Computed values

crystal & system & functional & remark & result \\
\hline
a-In-Ga-Zn-O (In:Ga:Zn = 3:1:2) containing an O_i defect & charge -2, as an oxide ion, with O bonded to Ga at 1.83 Å, Zn at 1.93 Å, In at 2.10 Å & r2SCAN & a learned potential made the glass & highest local vibrational mode frequency of the defect (harmonic, frozen host) 638 cm-1; q_Bader of that O -1.30 e \\
N on O's site in amorphous Ga-Zn oxide (Ga:Zn = 1:5) & charge -1, as a nitride ion, with N bonded to Ga at 1.86 Å, Zn at 1.91 Å, Zn at 1.93 Å, Zn at 1.94 Å & r2SCAN & a learned potential made the glass & highest local vibrational mode frequency of the defect (harmonic, frozen host) 687 cm-1; q_Bader of that N -1.55 e \\
F_i in a-In-Zn-O (In:Zn = 1:2) & defect charge -1, fluoride anion with Zn–F bonds of 2.00 Å, 2.35 Å and 2.36 Å & r2SCAN & a learned potential made the glass & highest local vibrational mode frequency of the defect (harmonic, frozen host) 376 cm-1; q_Bader of that F -0.82 e \\
interstitial O in amorphous In-Ga-Zn oxide (In:Ga:Zn = 10:1:1) & charge -2, as an oxide ion, with O bonded to In at 2.13 Å, In at 2.14 Å, In at 2.24 Å, In at 2.45 Å & r2SCAN & a learned potential made the glass & highest local vibrational mode frequency of the defect (harmonic, frozen host) 478 cm-1; q_Bader of that O -1.31 e \\
amorphous indium zinc oxide (5:1 In:Zn) with one O replaced by Cl & charge +1, as a chloride ion, with Cl bonded to In at 2.56 Å, In at 2.59 Å, In at 2.69 Å & r2SCAN & a learned potential made the glass & highest local vibrational mode frequency of the defect (harmonic, frozen host) 256 cm-1; q_Bader of that Cl -0.65 e \\
a-In-Ga-Zn-O (In:Ga:Zn = 2:1:1) containing an O_i defect & charge -2, as an oxide ion, with O bonded to Zn at 1.96 Å, Zn at 2.00 Å, Zn at 2.06 Å, In at 2.28 Å & r2SCAN & a learned potential made the glass & highest local vibrational mode frequency of the defect (harmonic, frozen host) 444 cm-1; q_Bader of that O -1.28 e \\
amorphous InGaZnO4 (quenching rate = 3 K/ps) with one O atom replaced by Cl & charge +1, as a chloride ion, with Cl bonded to Ga at 2.48 Å, Ga at 2.49 Å, Ga at 2.63 Å, Zn at 2.64 Å & r2SCAN & a learned potential made the glass & highest local vibrational mode frequency of the defect (harmonic, frozen host) 272 cm-1; q_Bader of that Cl -0.68 e \\
a-InGaZnO (In:Ga:Zn = 1:4:1) with one O atom replaced by N & charge -1, as a nitride ion, with N bonded to Ga at 1.97 Å, Ga at 1.99 Å, Zn at 2.01 Å, In at 2.32 Å & r2SCAN & a learned potential made the glass & highest local vibrational mode frequency of the defect (harmonic, frozen host) 602 cm-1; q_Bader of that N -1.57 e \\